monoclinic ordered In0.5Al0.5As0.5Sb0.5 in Pm / PBEsol / E_form -0.2 eV/atom
monoclinic Be5ZnO6 in Cm / RPBE (remark: doubtful: it includes the strain energy of another functional's geometry) / E_form -2.3 eV/atom